Nb$_{14}$Sr$_{5}$O$_{28}$ (P-6) by r²SCAN -> bulk modulus B 100 GPa
GaAsO$_{4}$ (C222$_{1}$) by r2SCAN+rVV10 -> bulk modulus B 22 GPa